DFT results

Cu₂Pd₅NiMn₄ [I4/mmm] | r2SCAN (remark: doubtful: the cell and its end members may not have kept one structure) | mixing energy relative to Mn₂Pd₃Cu and Mn₂Ni₃Cu in the P4/mmm structure: 17.58 meV per atom